We ran RPBE ΔSCF on r²SCAN+rVV10 geometries on a C atom (bonded to 3 H and C; 2.7 Å above the adsorbate-free surface's top heavy atom) of intact adsorbed AlEt3 on clean Co(0001) (adsorbed at an areal density of 1.19/nm²) (remark: not checked against measurements; partly dissociated, with a bond stretched by over 18%; at best metastable, as a reacted form is lower) and found that its core-level C 1s binding-energy shift (relative to C bonded to 3 H and C in gaseous AlEt3, after adding the adsorbate-free surface's work function) is -1.17 eV. We ran optB88-vdW//rev-vdW-DF2 on Rh(EtCp)(cod) adsorbed on Rh(211) precovered with 7.9 NH per nm² (1.78 nm² cell, cod: 1,5-cyclooctadiene) (remark: the same calculation in rev-vdW-DF2 missed its lab check on clean surfaces) and found that its energy of adsorption (negative = exothermic) is -1.16 eV.